Simulation summary

[SevenNet-l3i5 (machine-learned potential)] orthorhombic WMoN2 (space group Imm2), point defect W_{Mo}^{0}, 32-atom cell, from the pure elements: energy of formation = 0.4 eV
[PET-OMat-S (machine-learned potential)] CuAu-ordered InGaP2, point defect Cd_{In}, 1 in 8: ΔE_sub = 0.6 eV
[PBE0@PBE] rhombohedral GaInO3 (space group R-3), (0001) surface plane, 9.4 Å film: valence band maximum below the vacuum level = 8.1 eV
[HSE06@PBE] anatase-type stannic oxide, (110) surface plane, 5.7 Å film: calculated smallest valence-to-conduction band gap at the same k-point = 3.633 eV; vs expt.: SnO2 (P42/mnm): band gap 3.5 eV (n-type electrode)
[DFT-PBEsol] ZnSiO3 (space group R32), neutral O vacancy (4-fold site), 40-atom cell, from the pure elements: energy of formation = 4.2 eV
[DFT-r2SCAN] monoclinic TiNbAl6 (space group C2/m), point defect H_{i}^{0}, 24-atom cell, from the pure elements (remark: doubtful: it includes the strain energy of another functional's geometry): energy of formation = 0.4 eV
[DFT-HSE06] Si2CO2, point defect Ga_{Si} in a sheet, 1 in 8 (remark: doubtful: the k-mesh, or the interpolation on it, may be too coarse): calculated widest DOS gap near the Fermi level EF = 2.718 eV, net spin magnetization integrated over the cell = 0.000 μ_B, largest on-site spin moment = 0.000 μ_B
[DFT-r2SCAN] θ-TaN (space group P-6m2), (11-20) surface, 5.9 Å film (remark: doubtful: it includes the strain energy of another functional's geometry): γ_surf = 3.4 J m-2
[DFT-PBEsol] monoclinic MgCd3Zn4O8 (space group Cm), point defect Cu_{Zn} (site 1 of 3), 12.5% Cu: lattice parameter a = 11.86 Å, lattice constant b = 6.685 Å, unit-cell parameter c = 5.320 Å, average of the 4 shortest interatomic distances from the doping site = 1.988 Å, lattice volume change on a per-atom basis = -0.362 %
[DFT-PBEsol] monoclinic Fe5NiC2 (space group C2): theoretical density = 7.865 g/cc, mean nearest-neighbor separation = 1.876 Å, lattice parameter a = 7.799 Å, lattice constant b = 4.573 Å, unit-cell parameter c = 4.969 Å, interaxial angle β in the conventional cell = 120.4 °
[PW91] InN (indium(III) nitride), (11-20) surface plane, 3.5 Å film: valence band maximum below the vacuum level = 5.6 eV
[DFT-PBE] K2NiF4-type rubidium tetrachlorocadmate, (100) surface plane, 5.2 Å film: valence band maximum below the vacuum level = 6.5 eV